With HISS, we obtain for V_O + F near the interface of amorphous Al2O3 on single-layer MoS2 (1.5 Å into the a-Al2O3 from interface 1) (remark: one site in one model; shallow levels aren't counted) a charge state stable throughout the bandgap of single-layer MoS2 of 1 e.